PaGeO4Cl (C2/m) / r2SCAN / electric field gradient Vzz at Cl: 5.62 ×10²¹ V/m² / Cl quadrupolar asymmetry parameter ηQ: 0.86 / size of the Cl NMR quadrupolar coupling CQ: 11.1 MHz / highest-frequency Cl NQR line: 6.20 MHz
La4SnGeN (Cmcm) / r2SCAN / electric field gradient Vzz at N: 3.17 ×10²¹ V/m² / N quadrupolar asymmetry parameter ηQ: 0.00 / size of the N NMR quadrupolar coupling CQ: 1.57 MHz / highest-frequency N NQR line: 1.18 MHz
CuPt₂Sn (I4/mmm) / r2SCAN / electric field gradient Vzz at Cu: -3.67 ×10²¹ V/m² / Cu quadrupolar asymmetry parameter ηQ: 0.00 / size of the Cu NMR quadrupolar coupling CQ: 19.5 MHz / highest-frequency Cu NQR line: 9.76 MHz / electric field gradient Vzz at Sn: -5.43 ×10²¹ V/m² / Sn quadrupolar asymmetry parameter ηQ: 0.00
VRh4Zn2Sn (P4/mmm) / r2SCAN / electric field gradient Vzz at Sn: -0.03 ×10²¹ V/m²
PbLu2S4 (Pnma) / r2SCAN / electric field gradient Vzz at Pb: -6.00 ×10²¹ V/m² / Pb quadrupolar asymmetry parameter ηQ: 0.54
La6Mg23Ru (Fm-3m) / r2SCAN / electric field gradient Vzz at La: 6.49 ×10²¹ V/m² / La quadrupolar asymmetry parameter ηQ: 0.00 / size of the La NMR quadrupolar coupling CQ: 32.3 MHz / highest-frequency La NQR line: 6.93 MHz / electric field gradient Vzz at Ru: 0.00 ×10²¹ V/m²
Mg5Pt4Sn (P4/mmm) / r2SCAN / electric field gradient Vzz at Sn: -7.65 ×10²¹ V/m² / Sn quadrupolar asymmetry parameter ηQ: 0.00
Hf₂Pd₃Pt₃ (Pmmm) / r2SCAN / electric field gradient Vzz at Hf: 3.43 ×10²¹ V/m² / Hf quadrupolar asymmetry parameter ηQ: 1 / size of the Hf NMR quadrupolar coupling CQ: 280 MHz / highest-frequency Hf NQR line: 53.5 MHz